First-principles data

Compound  Case  Functional  Remark  H(298 K) − ΣH(free reactants, 298 K) [kJ mol⁻¹]
the reactant complex of the gas-phase protolysis WH2Cp2 + HCOOH → WH2(HCOO)Cp + CpH  singlet  PBE0-D3(BJ)//ωB97X-D3(BJ)  not checked against measurements  -42.2